Task: estimate the DFT-PBEsol result for ScFeGe (space group P-62m, no. 189).
Answer: N(E) within ~0.2 eV of EF 0.807 states/eV per atom

Task: estimate the revTPSS result for ZrTaSiGe (space group Pmmm, no. 47) (12 GPa).
Answer: N(E) within ~0.2 eV of EF 0.436 states/eV per atom